crystal  symmetry  system  method  remark  result
V6Mo2Mn(0 1 0) surface  C2/m, #12  4.3 Å film  hybrid DFT (HSE06)  -  theoretical band gap 0.00 eV
DyY2PdIn5  Amm2, #38  -  hybrid DFT (HSE06)  -  theoretical band gap 0.00 eV
Co2AgCu(11-20) surface  R3m, #160  7.8 Å film  hybrid DFT (HSE06)  doubtful: the run may have ended in a false, metastable or unconverged electronic or spin state  magnetic moment 1.00 μB per atom
tetragonal CsReO4(0 0 1) surface  I41/amd, #141  7.3 Å film  HSE06@PBE  -  theoretical band gap 6.00 eV
SnGeO3  R-3  -  r2SCAN+rVV10  -  median energy of the optical transitions 7.378 eV
Sc3RhCo2Ge3(0 1 0) surface  Amm2, #38  16.6 Å film  DFT (r2SCAN)  -  work function 3.66 eV
WAs2  C2/m, #12  -  TASK  -  density of states within about 0.2 eV of the Fermi level 0.331 states/eV per atom
Cr2WPt  Ama2, #40  -  SevenNet-0 (machine-learned potential)  -  formation energy -0.10 eV per atom